Simulation summary

| Compound | Case | Method | Remark | C_Q (e²qQ/h) of ¹⁷O [MHz] | Electric-field-gradient (EFG) asymmetry η |
|---|---|---|---|---|---|
| amorphous InGaZnO4 | O atom (neighbours Ga at 1.93 Å (which has 5 O), Zn at 1.93 Å (5 O), Zn at 1.96 Å (3 O), In at 2.54 Å (6 O); 2.88 Å from the defect) at interstitial H (charge -1; as H on metal; nearest metals Zn at 1.6 Å, Zn at 1.7 Å, In at 3.2 Å, In at 3.2 Å and Ga at 3.3 Å) | HSE06 on r2SCAN geometries | such values missed their lab check; a learned potential made the glass; usually not the lowest form at this charge; the sign means little, as η is near 1 | 1.33 | 0.98 |